Simulation summary

compound, symmetry, case, method, result
C14 ZrAl2, P63/mmc, "(10-10) surface, 13.7 Å film", r2SCAN meta-GGA, average nearest-neighbor distance 2.749 Å; distance between the top and bottom atomic planes of the slab 12.59 Å; shortest nearest-neighbor distance 2.481 Å
(11-20)-oriented rhombohedral CdHgSSe surface, "R3m, #160", 6.5 Å thick film, DFT (PBE), average nearest-neighbor distance 2.560 Å; distance between the top and bottom atomic planes of the slab 4.809 Å; shortest nearest-neighbor distance 2.490 Å
Zn3SSeTe, P3m1, "(11-20) surface, 4.1 Å film", DFT (PBE), average nearest-neighbor distance 2.373 Å; distance between the top and bottom atomic planes of the slab 2.924 Å; shortest nearest-neighbor distance 2.270 Å
(110)-oriented chalcopyrite AgInS2 surface, "I-42d, #122", 4.1 Å thick film, DFT (PBEsol), average nearest-neighbor distance 2.409 Å; distance between the top and bottom atomic planes of the slab 2.965 Å; shortest nearest-neighbor distance 2.395 Å
(100)-oriented tetragonal BeGeP4SnZn surface, "I-4, #82", 5.4 Å thick film, DFT (PBEsol), average nearest-neighbor distance 2.246 Å; distance between the top and bottom atomic planes of the slab 5.206 Å; shortest nearest-neighbor distance 2.118 Å
In3Ga2P2As3, R3m, "(11-20) surface, 6.3 Å film", DFT (PBE), average nearest-neighbor distance 2.494 Å; distance between the top and bottom atomic planes of the slab 4.936 Å; shortest nearest-neighbor distance 2.341 Å
CuHf2Pt, -, "(110) slab, approximately 9 Å thick, with Mn on the outermost Cu sites", DFT (PBE), average nearest-neighbor distance 2.667 Å; distance between the outermost atomic planes 7.013 Å; dNN between a substituted site and the rest of the film 2.513 Å
(010)-oriented monoclinic AgBr3Li2 surface, "C2/m, #12", 6.0 Å thick film, DFT (PBE), average nearest-neighbor distance 2.619 Å; distance between the top and bottom atomic planes of the slab 3.943 Å; shortest nearest-neighbor distance 2.477 Å